Calculated properties

We ran r²SCAN on Cu(Bi) in rhombohedral BiAlO₃ (1 out of 8) and found that its substitution energy is 3.5 eV. When P(Te) in Mg₂Cd₂S₃Te (P3m1, trigonal) (1 out of 4) is calculated with r2SCAN+rVV10, the substitution energy is 1.0 eV. When In substituting for Ga in Sc4PdAu2Ga (R-3m) (1 in 4) is calculated with HSE06, the substitution energy is 0.4 eV. When Se(Te) (site 1 of 3) in Hf₂TiTe₆ (P-3m1, trigonal) (1 out of 24) is calculated with r²SCAN (remark: doubtful: it includes the strain energy of another functional's geometry), the substitution energy is -0.8 eV. We ran PBEsol on Mo(Nb) (site 2 of 2) in NbIr (Pmma, orthorhombic) (1 out of 12) and found that its substitution energy is 0.4 eV. When Cd(Al) (site 3 of 6) in Al₄As₃Sb (Cm, monoclinic) (1 out of 24) is calculated with MACE-MPA-0+D3(BJ) (machine-learned potential), the substitution energy is 0.8 eV. When In(Cu) in La₂Cu₂O₅ (Pbam, orthorhombic) (1 out of 8) is calculated with HSE06 (remark: doubtful: it includes the strain energy of another functional's geometry), the substitution energy is -1.1 eV. We ran r2SCAN+D3(BJ) on As substituting for S (site 4 of 7) in Hf3ZrS7Te (P3m1) (1 in 28) and found that its substitution energy is 3.0 eV.